Task: estimate the transition-state theory on rev-vdW-DF2//r2SCAN+rVV10 (no better than guessing on published processes) result for the initial uptake of bis(diethylamino)silane after the inhibitor aniline (100 Pa; a full layer wherever it stays) on bare W(110) vs. a-SiO2 (4.1 OH/nm²) (under 10 Pa of precursor) (remark: this method missed its lab check on sticking probabilities; first steps on ideal surfaces, not a film's selectivity; one patch of a glass that a learned potential made; the reference surface relaxed to a lower form; the slab has a lower form; this approach missed its lab check on selectivity; uptake on W(110) may be too high).
Answer: log10 of the uptake selectivity for W(110) over SiO2 (ratio of rates) at 150 °C 0.4, log10 of the uptake selectivity for W(110) over SiO2 (ratio of rates) at 250 °C 1.7 and log10 of the uptake selectivity for W(110) over SiO2 (ratio of rates) at 350 °C 2.7